Simulation summary

[DFT (r2SCAN)] Ge-doped SnO₂ (P42/mnm, 4.17% of Sn sites substituted, 1.1×10²¹ cm⁻³), periodic dopants in charge state q = 0, undoped lattice parameters from r2SCAN, w/o SOC (remark: not checked against measurements): dopant-induced VB edge shift (host-core reference) = 0.057 eV, spectral weight retained by the valence band edge = 97 %, fraction of the valence band edge state on germanium = 0.0 %, ΔE_CBM (doped minus undoped, host cores aligned) = -0.079 eV, spectral weight P_Km(k) of the conduction band edge state = 99 %, projection of the CBM state onto Ge = 3.0 %
[DFT (r2SCAN)] one additional N atom incorporated in an amorphous MoN matrix, most stable site in one supercell, with Mo atoms at 2.02, 2.04, 2.09 and 2.13 Å (remark: a learned potential made the glass): lowest of the three local vibrational mode (LVM) frequencies of N in the frozen host = 467 cm^-1, N vibrational frequency (host atoms fixed, middle of three modes) = 564 cm^-1, wavenumber of the highest of three localised nitrogen modes in a rigid host = 613 cm^-1
[r2SCAN ΔSCF on r2SCAN+rVV10 geometries] Si(100)-(2×1):Cl with Cl–Si–Si–Cl dimers, surface Si atom (bonded to Cl and 3 Si; 1.9 Å below the adsorbate-free surface's top heavy atom) beside reacted Zr(NMe2)4 (split into C6H18ClN3Zr (with Cl from the slab, with no bond to the surface) and C2H6N (on Si)), 0.85 nm⁻² coverage (remark: its lab check passed, but had no case like this; other products may be lower; less sure, as electrons probably drifted into a level that the hole pulls down): Si 2p3/2 binding energy (referenced to the vacuum level of the adsorbate-free surface, calibrated to one measured line) = 105.90 eV, ΔBE(Si 2p3/2) vs. the substrate peak = 0.97 eV, final-state contribution to the Si 2p3/2 core-level shift relative to the substrate peak = 0.23 eV
[DFT-PBEsol] diffusion of Cu along the fcc Au Σ5 (310)[001] symmetric tilt GB (remark: the same calculation in r2SCAN missed its lab check; may depend on the cell's width): E_m of the Cu–vacancy complex on Au sites, ∥ [1-30] = 0.69 eV
[RPBE//rev-vdW-DF2] orthorhombic Rh2 Si1(011) (Pnma), outer planes as cut: Rh2/Rh2/Si2/Si2 at depths of 0.0/0.9/1.1/2.1 Å, axes: 5.5 × 3.9 × 7.4 Å (remark: not checked against measurements): E_surf = 1.96 J m-2
[transition-state theory on r2SCAN+rVV10] SiOCH model surface of methylated a-SiO₂ (2.8 Si-CH₃/nm², 1.4 OH/nm²), reaction O-H* + Ge2H6 → O-GeH3* + GeH4, surface cell area 1.45 nm², p = 10 Pa (remark: this method missed its lab check on sticking probabilities; one patch of a glass that a learned potential made; the slab may have a lower form; with estimated vibrations): log10 of the site-normalised net rate (s⁻¹) at 150 °C, parallel reactions not considered = -19.4, log10 of the site-normalised net rate (s⁻¹) at 250 °C, parallel reactions not considered = -15.6, log10 of the site-normalised net rate (s⁻¹) at 350 °C, parallel reactions not considered = -13.0, log10 of the site-normalised net rate (s⁻¹) at 450 °C, parallel reactions not considered = -11.1
[r2SCAN+rVV10] bare Cu(111), Mo atom (bonded to 2 O and 2 Cl, and to 2 Cu of the surface) of intact adsorbed MoO2Cl2, coverage 1.14 per nm² (remark: partly dissociated, with a bond stretched by over 18%; at best metastable, as a reacted form is lower): minimum bond distance r_min(Mo–O) = 1.68 Å, maximum Mo–O bond length = 1.78 Å, minimum bond distance r_min(Mo–Cl) = 2.33 Å, maximum Mo–Cl bond length = 2.80 Å, min. Mo-Cu bond length (to surface) = 2.46 Å, longest adsorbate–surface Mo–Cu bond = 3.23 Å
[rev-vdW-DF2] CH3NCH adsorbed on Si-terminated C54-TiSi2(111) (remark: this method missed its lab check): formation energy w.r.t. CH₄(g) + NH₃(g) + H₂(g) = 1.78 eV
[HSE06-D3//r2SCAN+rVV10] atomic Cl adsorbed on hydroxylated tetragonal SrTiO3(001), SrO-ended, with 3.3 OH that bridge two Sr and 3.3 lattice OH per nm², adsorbate density 0.83 nm^-2 (remark: not checked against measurements; the real surface's reconstruction is left out; the surface is metastable, as it has a lower form; a bond of the surface opens): adsorption energy (negative if bound) = -1.67 eV, binding energy relative to ½ Cl₂ (negative = more stable than ½ Cl₂) = -0.36 eV
[LAK on r2SCAN geometries] amorphous Ga2O3, O atom (neighbours Ga at 1.84 Å (which has 4 O), Ga at 1.90 Å (5 O), Ga at 1.94 Å (3 O); 2.7 Å from the defect) at an O vacancy (charge +1; the missing O was bonded to 3 Ga; nearest metals Ga at 1.9 Å, Ga at 2.2 Å, Ga at 2.6 Å, Ga at 2.7 Å and Ga at 2.9 Å) (remark: a learned potential made the glass; this form is never the stable one in HSE06): s contribution to the local spin moment in the PAW sphere = 0.013 electrons, n_p↑ − n_p↓ within the atomic PAW sphere = 0.053 electrons
[RPBE//rev-vdW-DF2] Ti(CH3)(NH2)Cl3 adsorbed on N/Ti-terminated TiN(100) (remark: the same calculation in rev-vdW-DF2 missed its lab check): formation energy referenced to solid Ti and gas-phase CH₄, HCl, NH₃ and H₂ = -4.71 eV
[r2SCAN-D4/SMD//B3LYP-D4] aqueous Si-O scission with H₃PO₄ as the etching species (Si(OH)₂F-OSi(OH)₃ cluster for SiO₂), 3 additional explicit H₂O, etchant at 1 mol L⁻¹, associative reaction path (remark: this method missed its lab check): ΔG‡(25 °C, largest rise from reactants or any earlier minimum) = 46.5 kJ/mol, log10(k_Eyring/s⁻¹) per bond at 25 °C with 1 mol/L etchant = 4.7